Calculated properties

hafnium titanium vanadium oxide (Hf2TiVO8) in Pmm2; PET-OMat-S (machine-learned potential); V/N 13 Å3/atom
HgFeC4N4S4 in I-4; LAK (remark: doubtful: it includes the strain energy of another functional's geometry); formation enthalpy 0.1 eV per atom
Co5Al6 intermetallic in Immm; BEEF-vdW; formation enthalpy -0.5 eV per atom
chromium tungsten nitride (CrWN2) in R3m, 120° spin spiral; PBEsol (remark: doubtful); energy relative to the ferromagnetically initialized state -179.9 meV per Cr atom
Pb2HgSSe2 in Cmc21; HSE06; computed electronic band gap 1.4 eV
Zr3Sn intermetallic in P63/mmc; r²SCAN+rVV10; computed electronic band gap 0.0 eV; vs measured: Zr3Sn (A15, Pm-3n): band gap 0 eV (a metal, no gap)
silver tetracyanoborate (AgBC4N4) in P-43m; HSE06; computed electronic band gap 6.1 eV
laughing gas (N2O) in Pnma, [001], [100] shear strain component = +3.38%; r²SCAN+D3(BJ) (remark: doubtful); hole effective mass (harmonic mean over directions) 3.297 m_0
manganese titanium chloride (MnTiCl6) in R-3; optB86b-vdW+SOC; magnetic moment 0.6 μB/atom
Hf2Zr3Se4Te6 in Cm; r²SCAN+D3(BJ); unit-cell parameter a 24.19 Å; lattice parameter b 3.886 Å; lattice parameter c 9.449 Å; theoretical density 6.562 g/cm3; average nearest-neighbor distance 2.752 Å; angle between the a and c axes of the conventional cell 102.6 °
YCu in Cmcm; r2SCAN; V/N 22 Å3/atom
V2Ir5Mn intermetallic in Amm2; PBEsol; magnetic moment 0.2 μB/atom
spinel tricobalt tetraselenide; PET-OMat-S (machine-learned potential); wavenumber of the lowest-lying optical phonon at the Brillouin zone centre (negative if imaginary) 102.6 cm-1
GeSiCSn in I212121, uniaxially strained by +2% along [010], zero transverse strain; r2SCAN; conduction-band effective mass 0.40 m_0
Sr2In6Sn intermetallic in P-3m1; MACE-MPA-0 (machine-learned potential); incompressibility 29 GPa
magnesium silicide (Mg2Si) in Fm-3m, +1.6% [111] uniaxial strain; HSE06@PBE; computed electronic band gap 0.6 eV; vs measured: unstrained Mg2Si (antifluorite, Fm-3m): band gap 0.78 eV
hafnium zirconium selenide (HfZr3Se12) in Cm, -1.5% [010] uniaxial strain; r²SCANh; computed direct gap Eg,dir 1.334 eV
Ta6NbMo5 intermetallic in Immm; PBEsol; formation enthalpy -0.2 eV per atom
PbGe3C2 in P3m1, -2.25% biaxial strain in (11-20), no Poisson relaxation; r2SCAN; electronic DOS in a window of about ±0.2 eV centered on the Fermi energy 0.099 states/eV per atom; strain energy per atom 14.21 meV per atom; avg. in-plane stress (+ = tension) -5.771 GPa
Pb2CdSnSe2S2 in Pm, +1.6% biaxial strain in (100), no Poisson relaxation; HSE06; computed electronic band gap 0.4 eV
MnCu7 intermetallic in I4/mmm, using the MnPt7 cell parameters; PBEsol; average nearest-neighbor distance 2.752 Å; average nearest-neighbor distance at the 12-coordinate Cu site 2.757 Å
hafnium vanadium oxide (HfVO4) in C2/m; PBEsol; V/N 13 Å3/atom
scandium gallium aluminum nitride (Sc2GaAlN4) in P4mm; HSE06; theoretical density 4.930 g/cm3; average nearest-neighbor distance 2.033 Å; unit-cell parameter a 3.104 Å; lattice parameter c 8.483 Å; average nearest-neighbor distance at the 6-coordinate Ga site 2.146 Å
AuInGeSe2S2 in C2, +0.8% [100] uniaxial strain; PBEsol; computed direct gap Eg,dir 0.682 eV